cubic Au (Fm-3m), Au-site Re at the energy barrier top for 1/6[11-2] shear on (111) by r2SCAN => net atomic charge of Re from Bader analysis, site nearest the fault plane 0.74 e, dNN(Re), site closest to fault plane 2.807 Å, Bader charge on Re in the bulk-like region far from the fault 0.73 e, Re nearest-neighbour distance far from the fault plane 2.871 Å, relaxation volume far from the fault -1.8 Å³
Re single atom + V_S(top) in free-standing 1H-WS2 monolayer, adsorbed from above by r2SCAN+rVV10 => net atomic charge of Re from Bader analysis 0.14 e, local magnetic moment on the Re atom from Hirshfeld partitioning 2.60 μ_B, net magnetic moment (spin) 3 μ_B, shortest Re-W distance 2.62 Å
one Re atom on free-standing monolayer h-BN with a 21.8° tilt boundary of pentagons and heptagons, with B-B bonds, where it lands from below by r2SCAN+rVV10 => net atomic charge of Re from Bader analysis 0.37 e, local magnetic moment on the Re atom from Hirshfeld partitioning 0.94 μ_B, net magnetic moment (spin) 1 μ_B, shortest Re-N distance 1.94 Å, shortest Re-B distance 2.10 Å
cubic Ru (Fm-3m), rhenium on a ruthenium site at a coherent twin boundary (CTB) on (111) by r2SCAN => net atomic charge of Re from Bader analysis, site nearest the fault plane 0.38 e, dNN(Re), site closest to fault plane 2.637 Å, Bader charge on Re in the bulk-like region far from the fault 0.34 e, Re nearest-neighbour distance far from the fault plane 2.675 Å, relaxation volume far from the fault 1.1 Å³
one Re atom on free-standing monolayer 1H-MoS2 with a 21.8° tilt boundary of pentagons and heptagons, with Mo-Mo bonds, where it lands by r2SCAN+rVV10 => net atomic charge of Re from Bader analysis 0.32 e, local magnetic moment on the Re atom from Hirshfeld partitioning 0.19 μ_B, net magnetic moment (spin) 1 μ_B, shortest Re-S distance 2.39 Å, shortest Re-Mo distance 2.42 Å